DFT results

compound  space group  case  functional  remark  result
lanthanum tin selenide La4SnSe3  I4/mmm, tetragonal  (100)-oriented surface, 9.2 Å film  HISS  doubtful  density of states within about 0.2 eV of the Fermi energy 0.256 states/eV per atom
intermetallic SrMgAgZn  R3m, rhombohedral  (11-20)-oriented surface, 7.0 Å film  BEEF-vdW  -  density of states within about 0.2 eV of the Fermi energy 0.548 states/eV per atom
intermetallic Ag2AuIn  P3m1, trigonal  (11-20)-oriented surface, 7.5 Å film  WC  doubtful  density of states within about 0.2 eV of the Fermi energy 0.259 states/eV per atom
intermetallic La2Ir  -  (10-10)-oriented film, about 11 Å thick, with Lu for the outermost La  LDA (VWN)  -  density of states within about 0.2 eV of the Fermi energy 0.723 states/eV per atom
intermetallic Zr5Ru4Cu  P4/mmm, tetragonal  -  DFT (PBEsol)  -  density of states within about 0.2 eV of the Fermi energy 0.483 states/eV per atom
intermetallic Y5Sc4In4  I4/m, tetragonal  (101)-oriented surface, 8.8 Å film  DFT (PBEsol)  -  density of states within about 0.2 eV of the Fermi energy 1.523 states/eV per atom
intermetallic Ru2Co3Ni  P3m1, trigonal  (11-20)-oriented surface, 3.9 Å film  r2SCAN meta-GGA  -  density of states within about 0.2 eV of the Fermi energy 1.000 states/eV per atom; spin polarization near the Fermi level -34.35 %; maximum atom-resolved spin moment 2.083 Bohr magnetons
intermetallic Sr2Pt2Al3  C2/m, monoclinic  (100)-oriented surface, 4.9 Å film  r2SCAN meta-GGA  doubtful  density of states within about 0.2 eV of the Fermi energy 0.538 states/eV per atom
intermetallic ZrAuAl2  -  (001)-oriented film, about 13 Å thick (on the ordered crystal's own axes), with In for the outermost Al  r2SCAN meta-GGA  -  density of states within about 0.2 eV of the Fermi energy 0.622 states/eV per atom
intermetallic Ti2VSn  -  (110)-oriented film, about 12 Å thick (on the ordered crystal's own axes)  r2SCAN meta-GGA  doubtful: the cells may be in different spin or electronic states, so their differences needn't come from the stated change  density of states within about 0.2 eV of the Fermi energy 1.041 states/eV per atom
silver antimonide AgSb3  R-3m, rhombohedral  (11-20)-oriented surface, 12.6 Å film  DFT (PBEsol)  doubtful: the cell's symmetry or starting geometry may have kept it from a lower structure  density of states within about 0.2 eV of the Fermi energy 0.575 states/eV per atom
iron rhodium silicide FeRh4Si2  R-3m, rhombohedral  (0001)-oriented surface, 19.9 Å film  SOGGA  -  density of states within about 0.2 eV of the Fermi energy 0.589 states/eV per atom; spin polarization near the Fermi level -21.59 %; maximum atom-resolved spin moment 3.066 Bohr magnetons
PtAg5  -  (10-10) film, about 13 Å thick ({11-20} on the underlying hexagonal axes)  r2SCAN meta-GGA  -  density of states within about 0.2 eV of the Fermi energy 0.263 states/eV per atom
ZrHfCN  P3m1, trigonal  -  BEEF-vdW  -  density of states within about 0.2 eV of the Fermi energy 0.239 states/eV per atom
intermetallic CoCu2  I4/mmm, tetragonal  (001)-oriented surface, 16.5 Å film  r2SCAN meta-GGA  -  density of states within about 0.2 eV of the Fermi energy 0.610 states/eV per atom; spin polarization near the Fermi level -53.41 %; maximum atom-resolved spin moment 1.857 Bohr magnetons
intermetallic Mo3Cr4  I4/mmm, tetragonal  -  HSE06 hybrid DFT  -  density of states within about 0.2 eV of the Fermi energy 0.464 states/eV per atom
intermetallic Ag4Al7  C2/m, monoclinic  (001)-oriented surface, 13.1 Å film  r2SCAN meta-GGA  -  density of states within about 0.2 eV of the Fermi energy 0.348 states/eV per atom
titanium platinum silicide TiPtSi2  Pmn21, orthorhombic  (100)-oriented surface, 8.0 Å film  r2SCAN meta-GGA  -  density of states within about 0.2 eV of the Fermi energy 0.432 states/eV per atom
intermetallic Mg3Hf3Zr  P63/m, hexagonal  (0001)-oriented surface, 4.9 Å film  r2SCAN meta-GGA  -  density of states within about 0.2 eV of the Fermi energy 1.086 states/eV per atom
intermetallic Fe4Pt3Ni  P4/mmm, tetragonal  -  r2SCAN meta-GGA  -  density of states within about 0.2 eV of the Fermi energy 0.676 states/eV per atom; spin polarization near the Fermi level -59.83 %; polycrystalline shear modulus in the Voigt-Reuss-Hill approximation 83.55 GPa; Young's modulus E in the Hill approximation 221.1 GPa; elastic tensor component C11 365.7 GPa; elastic tensor component C12 93.63 GPa
intermetallic NbRh2Zn  I4/mmm, tetragonal  (100)-oriented surface, 4.0 Å film  optB88-vdW  -  density of states within about 0.2 eV of the Fermi energy 1.030 states/eV per atom
intermetallic LaNi2Zn5  Immm, orthorhombic  (010)-oriented surface, 3.6 Å film  r2SCAN+rVV10  -  density of states within about 0.2 eV of the Fermi energy 0.318 states/eV per atom
magnesium boride Mg2B  P-3m1, trigonal  -  MGGAC  -  density of states within about 0.2 eV of the Fermi energy 0.209 states/eV per atom
intermetallic La2PdIn2  C2/m, monoclinic  (110)-oriented surface, 11.2 Å film  optPBE-vdW  -  density of states within about 0.2 eV of the Fermi energy 0.913 states/eV per atom
BaRh2In  R-3m  (10-10) surface, 4.0 Å film  HSE06 hybrid DFT  -  density of states within about 0.2 eV of the Fermi energy 0.343 states/eV per atom
barium palladium antimonide BaPd2Sb2  -  (100)-oriented film, about 7 Å thick, with Ni for the outermost Pd  optB88-vdW  -  density of states within about 0.2 eV of the Fermi energy 0.845 states/eV per atom
Nb8Ir  I4/mmm  -  MS1  -  density of states within about 0.2 eV of the Fermi energy 0.805 states/eV per atom
zirconium selenide Zr2Se  P63/mmc, hexagonal  (11-20)-oriented surface, 5.2 Å film  DFT (PBEsol)  -  density of states within about 0.2 eV of the Fermi energy 1.200 states/eV per atom
intermetallic HfZr2Ag  -  (110)-oriented film, about 9 Å thick, with Nb for the outermost Zr  r2SCAN meta-GGA  -  density of states within about 0.2 eV of the Fermi energy 1.262 states/eV per atom
scandium tantalum nitride ScTaN2  P63/mmc, hexagonal  (11-20)-oriented surface, 7.6 Å film  DFT (PBEsol)  -  density of states within about 0.2 eV of the Fermi energy 0.382 states/eV per atom
intermetallic Hf2PdAu3  P4mm, tetragonal  (110)-oriented surface, 7.4 Å film  r2SCAN meta-GGA  -  density of states within about 0.2 eV of the Fermi energy 0.521 states/eV per atom
Nb8Au  I4/mmm  (110) surface, 6.8 Å film  r2SCAN+SOC  -  density of states within about 0.2 eV of the Fermi energy 1.211 states/eV per atom